Computed values

compound, symmetry, system, theory, result
SnThK2S4, No. 10, -, r²SCAN+SOC, hole effective mass (harmonic mean over directions) 0.596 mₑ
GaCu2BS4, No. 82, under uniaxial strain of +3% in the [100] direction, PBEsol, lowest zone-center optical phonon frequency (negative if imaginary) 83.23 cm-1
GaAlN2, R-3m, +1.6% uniaxial strain along [11-20], HSE06, theoretical band gap 3.46 eV
SnCdCu2Se3Te, No. 8, -1.5% (010) biaxial strain, BEEF-vdW, strain energy 3.179 meV atom⁻¹; ⟨σ_∥⟩ (tension positive) -1.190 GPa